DFT results

r²SCAN+rVV10 run on Y3InTe6 (space group No. 36) finished: number of electrons in occupied 5p states per Te atom = 4.5, centroid of the occupied Te 5p PDOS (E_VBM = 0) = -2.23 eV
DFT (r2SCAN) run on K3Na2ZnF9 (space group No. 164) finished: number of electrons in occupied 3p states per K atom = 6.0, band center ε_3p − E_F of occupied K states = -10.06 eV, number of electrons in occupied 3d states per Zn atom = 9.6, band center ε_3d − E_F of occupied Zn states = -5.12 eV, number of electrons in occupied 2p states per F atom = 5.7, band center ε_2p − E_F of occupied F states = -1.56 eV
DFT (r2SCAN) run on Mg6InGa2 (space group Immm) finished: number of electrons in occupied 4p states per Ga atom = 3.4, band center ε_4p − E_F of occupied Ga states = -2.83 eV
DFT (r2SCAN) run on CoZr6Cl15 (space group Im-3m) finished: number of electrons in occupied 3d states per Co atom = 7.7, centroid of the occupied Co 3d PDOS (E_VBM = 0) = -2.02 eV, number of electrons in occupied 4d states per Zr atom = 2.7, number of electrons in occupied 3p states per Cl atom = 5.4, centroid of the occupied Cl 3p PDOS (E_VBM = 0) = -4.08 eV
DFT (r2SCAN) run on BaPd2Sn3 (space group No. 12) finished: number of electrons in occupied 5p states per Ba atom = 6.0, band center ε_5p − E_F of occupied Ba states = -13.67 eV, number of electrons in occupied 4d states per Pd atom = 9.4, band center ε_4d − E_F of occupied Pd states = -3.16 eV, number of electrons in occupied 5s states per Sn atom = 1.5, band center ε_5s − E_F of occupied Sn states = -7.30 eV
DFT (r2SCAN) run on LaZnSn (space group No. 194) finished: number of electrons in occupied 5s states per Sn atom = 1.4, band center ε_5s − E_F of occupied Sn states = -7.60 eV, number of electrons in occupied 5p states per Sn atom = 3.4, band center ε_5p − E_F of occupied Sn states = -2.18 eV
DFT (r2SCAN) run on Hf2ZrGe (space group No. 63) finished: number of electrons in occupied 4p states per Ge atom = 3.1, band center ε_4p − E_F of occupied Ge states = -2.85 eV
DFT (r2SCAN) run on Y2CoRuGa (space group No. 44) finished: number of electrons in occupied 4s states per Ga atom = 1.2, band center ε_4s − E_F of occupied Ga states = -6.92 eV, number of electrons in occupied 4p states per Ga atom = 2.4, band center ε_4p − E_F of occupied Ga states = -2.68 eV
DFT (r2SCAN) run on La2FeRu3 (space group No. 166) finished: number of electrons in occupied 5d states per La atom = 2.4, band center ε_5d − E_F of occupied La states = -2.31 eV, number of electrons in occupied 4f states per La atom = 0.2, band center ε_4f − E_F of occupied La states = -1.50 eV, number of electrons in occupied 3d states per Fe atom = 6.5, band center ε_3d − E_F of occupied Fe states = -2.94 eV
DFT (r2SCAN) run on LaNi3Ga2 (space group No. 191) finished: number of electrons in occupied 5d states per La atom = 2.4, band center ε_5d − E_F of occupied La states = -2.89 eV, number of electrons in occupied 4f states per La atom = 0.2, band center ε_4f − E_F of occupied La states = -2.03 eV, number of electrons in occupied 3d states per Ni atom = 8.8, band center ε_3d − E_F of occupied Ni states = -2.10 eV
DFT (r2SCAN) run on ZnGa2Sn (space group No. 63) finished: number of electrons in occupied 5s states per Sn atom = 1.6, band center ε_5s − E_F of occupied Sn states = -6.33 eV, number of electrons in occupied 5p states per Sn atom = 2.2, band center ε_5p − E_F of occupied Sn states = -3.77 eV
DFT (r2SCAN) run on LaNiIr (space group No. 74) finished: number of electrons in occupied 5d states per La atom = 2.4, band center ε_5d − E_F of occupied La states = -3.04 eV, number of electrons in occupied 4f states per La atom = 0.3, band center ε_4f − E_F of occupied La states = -2.09 eV, number of electrons in occupied 3d states per Ni atom = 8.8, band center ε_3d − E_F of occupied Ni states = -1.78 eV